We ran DFT (PBEsol) on MgZn3Se3Te (R3m) and found that its volume is 24.7 Å3/atom.
When substitutional Fe on the Rh site in RhTiSc (P4/nmm) (1/8 substitution) is calculated with optB88-vdW, the density of states within about 0.4 eV of the Fermi energy is 1.042 states/eV per atom.